Calculations on an H atom (of a hydroxyl; nearest O at 0.980 and 1.81 Å; its O has Ga at 1.87 Å (which has 4 O), Zn at 2.09 Å (5 O), Ga at 2.29 Å (5 O)) at interstitial H (charge -1; as a hydroxyl; nearest metals Ga at 2.3 Å, Ga at 2.3 Å, Zn at 2.4 Å, Zn at 2.5 Å and In at 3.2 Å) in amorphous InGaZnO₄ cooled from the melt at 270 K/ps with HSE06 on r2SCAN geometries (remark: such values missed their lab check, which had only other elements; a learned potential made the glass; metals trap two of the electrons, and in HSE06 such forms are almost never as stable as charge +1; includes a lasting rearrangement of the glass) yield a ²H quadrupole coupling C_Q (eQV_zz/h) of 0.247 MHz and an electric field gradient asymmetry parameter of 0.07.
Calculations on the Ru–Ag pair (neutral atoms, isolated) (putative electronic ground state) with scalar-relativistic r2SCAN yield an energy spacing of the two most stable electronic configurations identified at an interatomic distance of 1.8 Å of 0.03 eV, an energy spacing of the two most stable electronic configurations identified at an interatomic distance of 2 Å of 0.07 eV, an energy spacing of the two most stable electronic configurations identified at an interatomic distance of 2.2 Å of 0.10 eV and an energy spacing of the two most stable electronic configurations identified at an interatomic distance of 2.4 Å of 0.07 eV.
With PBEsol on HSE06 geometries, we obtain for a Mg substitutional on Ga (Mg_Ga) in monoclinic Ga₂O₃ (charge 0, spin 1/2, on the Ga site with 6 O at a mean 2.00 Å, about C1 symmetry, nucleus: Ga with 4 O at 1.81 to 1.92 Å, 1.92 Å from the atom with the most spin) (remark: the isotropic part lacks core polarization) a ⁶⁹Ga isotropic hyperfine coupling of -56.6 MHz and a Ga-69 dipolar hyperfine constant A_dip (A∥ = A_iso + 2A_dip) of 1.78 MHz.
With rev-vdW-DF2, we obtain for the Si-terminated NbSi₂(10-12) surface with one Si atom at 0.4 Å depth replaced by S (remark: this method missed its lab check on pure metals) a S_Si defect formation energy with chemical potentials from gas-phase H₂S minus H₂ for S and the elemental solid for Si of -1.44 eV and an E_segr from a like site at 4.1 Å depth to this site (negative if exothermic) of -1.63 eV.
Calculations on a free-standing (110) slab, 1.05 nm thick, of RhAl (No. 221) (5-atomic-layer slab, ordered O adsorption on the top side at a coverage of 8 × 10¹⁴ atoms/cm², conduction along [001] at 300 K) with PBEsol on rescaled r2SCAN geometries (remark: not checked against measurements) yield a width-normalised ballistic conductance for a chemical potential shift of -0.2 eV of 9.01 G₀/nm, a width-normalised ballistic conductance for a chemical potential shift of -0.1 eV of 9.33 G₀/nm, a width-normalised ballistic conductance for a chemical potential shift of +0.1 eV of 8.29 G₀/nm and a width-normalised ballistic conductance for a chemical potential shift of +0.2 eV of 8.39 G₀/nm.
With HSE06 hybrid DFT, we obtain for an interstitial Mo atom (Moᵢ) in m-HfO₂ (total magnetic moment 1 μB for q = +5 and 2 μB for q = +4) (remark: the spin is unsure; an unsure charge correction; such values missed their lab check) a reorganisation energy λ for q = +5, starting at the q = +4 equilibrium geometry of 0.95 eV, a S_HR in charge state +5, from the geometry of charge state +4 of 21, an effective harmonic phonon energy of the q = +5 potential energy curve in the +5/+4 configuration coordinate diagram of 39 meV, a reorganisation energy λ for q = +4, starting at the q = +5 equilibrium geometry of 0.97 eV, a S_HR in charge state +4, from the geometry of charge state +5 of 22 and an effective harmonic phonon energy of the q = +4 potential energy curve in the +5/+4 configuration coordinate diagram of 38 meV.
With RPBE//r2SCAN+rVV10, we obtain for Ru(0001) slab, initially bare, with Br surface coverage of 15.9 atoms per square nanometre (surface area of 0.76 nm² per cell) (remark: a rebuilt layer, which a real surface needn't reach; r2SCAN+rVV10 missed its lab check on level shifts) a work function of 5.93 eV and a Δφ vs. the unmodified surface of 1.13 eV.
Calculations on monoclinic Hf₀.₅Zr₀.₅O₂ (P21/c) alloyed with Ce at 6.25% of the metal sites (in-plane cell vectors of the polar phase's (001) plane scaled by -3% biaxial strain, own orientation of lowest energy, one special quasi-random Hf₁₅Zr₁₅Ce₂O₆₄ cell) with DFT-LDA (remark: not checked against measurements) yield a tr(ε^S)/3 (static, relative) of 18.3, a static ε^S_33 in the film frame, long axis along the normal and twofold axis in the plane of 15.8, an orientationally averaged ε_∞ of 5.34, a smallest principal component of the clamped static dielectric tensor of 15.6, a median principal value of the static relative permittivity tensor, constant strain of 18.9 and an ε_max^S (static, largest principal value) of 20.3.
Calculations on Si-site Ni at the coincidence heterointerface of NiSi₂(111) and cubic (3C) SiC(111) with both surfaces terminated by Si (substituting for Si 2.6 Å from the interface plane, one antisite atom per 1.13 nm², matched at 9:13 surface cells, rotated by 13.9°, SiC strained by 2.9% and 2.9%) with r2SCAN meta-GGA (remark: not checked against measurements; an idealized interface, with no sites tried inside the SiC) yield a ΔE_seg from a substitutional site in bulk NiSi₂ (negative = attractive) of 0.48 eV.
With HSE06 ΔSCF on r2SCAN+rVV10 geometries, we obtain for an N atom (in C10H24MoN3; bonded to C and Mo; one of 2 alike) of the adsorbed product of the step Si-H* + Mo(NtBu)2(NMe2)2 → Si-Mo(NtBu)2(NMe2)* + HNMe2 on Si(100)-(2×1), with one H on each dimer atom (coverage 0.85 per nm²) (remark: its lab check passed, but had no case like this; the product may have lower forms) an E_B(N 1s) (adsorbate-free surface E_vac = 0, calibrated to one experimental line) of 401.90 eV.
Calculations on the reaction Rh(chd)* → Rh(cyclo[CH2CHCHCHCHCH])* + H* on Rh(211) (chd: 1,3-cyclohexadiene) with RPBE//rev-vdW-DF2 (remark: this method puts whole depositions too far uphill) yield a ΔE of reaction with adsorbates at infinite separation of -0.31 eV.
With PBEsol on r2SCAN+rVV10 geometries, we obtain for anatase TiO2 with 2 Hf for Ti in 8 formula units (one quasi-random cell, stress-free, space group C2/m, the ideal anatase cell's axes a ≤ b) (remark: not checked against measurements; functionals give different space groups) an avg. O Born effective charge (BEC, aa component) of -3.12 e, an average Born effective charge of O along the b axis of -3.08 e and an average c-axis Born charge of oxygen of -2.72 e.
Calculations on the etch step (*O)SiF3 + PF5(g) → *OPF4 + SiF4(g) (PF5 breaking the last Si-O back bond; once the site has reacted with 2 HF) on amorphous SiO₂ with a surface OH concentration of 4.1 × 10¹⁴ cm⁻² (Si center with bond distances of 1.56, 1.57 and 1.57 Å to F and 1.60 Å to O before reaction, 1.60 Å bond cleaved, 1.45 nm² simulation cell) with r2SCAN+rVV10 (remark: one patch of a glass that a learned potential made; one site of one small amorphous model; the surface is metastable, as it has a lower form) yield a ZPE correction to E_a (adsorbed state → TS) of 0.01 eV, a zero-point energy difference, transition state minus isolated reactants of 0.03 eV, a zero-point contribution to the adsorption energy of the reactant of 0.02 eV and a ZPVE term in ΔE_r (sep. reactants → sep. products) of -0.01 eV.
Calculations on a full inhibitor layer of (dimethylamino)trimethylsilane (bound by SiMe3(NMe2) + H* → SiC3H9* + C2H7N) on disordered RuO2 layer on Ru(0001), with 3.8 OH per nm² (a model of ruthenium's native oxide) (1.57 nm² cell, 2.5 molecules per nm²) with optB88-vdW//r2SCAN+rVV10 (remark: r2SCAN+rVV10 missed its lab check on layers' densities and losses; its electronic state is in doubt; one patch of a glass that a learned potential made) yield an average energy change of the reaction per molecule of -0.99 eV and a reaction energy of putting back the most weakly held molecule of -0.65 eV.
Calculations on the gas-phase dissociation SiMe(NH2)⁺ → Si(NH2)⁺ + CH3 with ωB97M-V//ωB97X-D3(BJ) (remark: not checked against measurements) yield a dissociation energy (T = 0 K) of 1.87 eV.
Calculations on the aqueous cleavage of the Al-O bond of Al(OH)2(H2O)-OSi(OH)3 (a cluster model of a silicate of Al) by H2O2 (keeping its O-O bond) (3 further explicit waters, etchant at 1 mol/L, a path on which the metal first binds the new group) with LC-ωPBE-D3(BJ)/SMD//B3LYP-D4 (remark: this method missed its lab check; includes the metal's uptake of water; the metal may hold too few waters; forms with a further bridge, which can be much lower, were left out) yield a free energy of the pre-reaction complex with respect to the isolated reactants at 25 °C of -7.9 kJ/mol, a Gibbs free energy of the first transition state (Al-O bond formation) relative to the separated reactants at 25 °C of 4.8 kJ/mol, a free energy of intermediate 1 (bond not yet cleaved, new ligand other than water bound to the metal) at 25 °C with respect to the separated reactants of 6.2 kJ/mol, a free energy of the hydrogen-transfer transition state TS2 with respect to the isolated reactants at 25 °C of 15.3 kJ/mol, a second-intermediate free energy referenced to the free reactants (bond not yet broken, entering group other than water bonded to the metal, 25 °C) of 9.8 kJ/mol and a Gibbs energy ΔG of transition state 3 (hydrogen transfer step) with respect to infinitely separated reactants at 25 °C of 39.7 kJ/mol.
Calculations on m-Hf₀.₅Zr₀.₅O₂ (space group P21/c) with substitutional La at 6.25% of cation sites and F at 3.12% of anion sites (stress-free, Hf₁₅Zr₁₅La₂O₆₂F₂ SQS supercell, one configuration) with DFT-LDA (remark: not checked against measurements) yield an energy relative to the polar o-phase (Pca2_1) of -24.7 meV per formula unit.
With r2SCAN+rVV10, we obtain for β-Si3N4(0001) with 6.0 F and 6.0 NH per nm², after adsorbing 1.3 HF per nm² (1.50 nm² cell) (remark: a rebuilt layer, which a real surface needn't reach; from a provisional projection) an average ICOHP of the intact Si–N back bonds before surface modification (lifted surface Si bonded to 1 added F) of -8.49 eV and a bond-averaged ICOHP after modification between a lifted surface Si bound to 1 added F and the N neighbours to which it is still back-bonded of -8.74 eV.
Calculations on wurtzite-type ZnO with magnesium substituted on 16.7% of the cation sites ((0001) thin film under -3% biaxial strain, one quasirandom Zn₄₀Mg₈O₄₈ supercell) with DFT (PBEsol) (remark: not checked against measurements) yield a stiffened longitudinal acoustic velocity along c of 7.17 km/s.
Calculations on MoF6 adsorbed on amorphous Al₂O₃ with 7.2 × 10¹⁴ F atoms/cm² (A = 1.11 nm² per cell) with optB88-vdW//r2SCAN+rVV10 (remark: not checked against measurements; a lower, reacted state exists; includes a rearrangement of the surface; one patch of a glass that a learned potential made; the slab has a lower form) yield a molecular adsorption energy (negative if bound) of -1.89 eV.
With r2SCAN meta-GGA, we obtain for Hf₀.₅Zr₀.₅O₂:(La,Ta) in the polar Pca2₁ phase, on 6.25% and 6.25% of cation sites respectively (one Hf₁₄Zr₁₄La₂Ta₂O₆₄ quasi-random supercell as a single-domain (001) film, equibiaxial strain of -2%, Voigt axes set with 1 on the long axis and 3 on the polarization vector counted from the fluorite structure) (remark: not checked against measurements) a C44 of 88 GPa, a C55 of 91 GPa and a C66 of 137 GPa.
Calculations on (B, Ta) co-doped anatase TiO₂ (1 B_Ti + 1 Ta_Ti in 8 f.u.) (minimum-energy configuration among those examined, symmetry P1, at zero applied stress, ideal anatase axes ordered a ≤ b) with PBEsol on r2SCAN+rVV10 geometries (remark: not checked against measurements) yield an avg. Ta Born effective charge (BEC, aa component) of 6.69 e, an average Born effective charge of Ta along the b axis of 8.26 e, an average c-axis Born charge of tantalum of 6.81 e, an avg. O Born effective charge (BEC, aa component) of -2.79 e, an average Born effective charge of O along the b axis of -2.98 e and an average c-axis Born charge of oxygen of -2.62 e.
Calculations on a free-standing (100) slab, 0.98 nm thick, of PtAl (No. 198) (8 atomic layers, both surfaces Al/Pt-terminated and cleaved 0.92 Å above the next Al/Pt layer) with r2SCAN meta-GGA (remark: this method missed its lab check on elements' work functions) yield a work function of 4.53 eV.
With DFT-LDA, we obtain for polar orthorhombic (Pca21) Hf0.5Zr0.5O2 with Sn on 6.25% of the cation sites and uncompensated vacancies on 1.56% of the O sites (stress-free, one quasi-random Hf15Zr15Sn2O63 cell, single domain, axis 1 the long one and 3 along the polarization as counted from fluorite) (remark: not checked against measurements) a piezoelectric strain constant d33 of -2.7 pm/V, a piezoelectric strain constant d31 of -1.9 pm/V, a piezoelectric strain constant d32 of -2.7 pm/V, a piezoelectric strain constant d15 of -2.4 pm/V, a piezoelectric strain constant d24 of 8.2 pm/V and a d33,f (clamped film, along c) of -4.25 pm/V.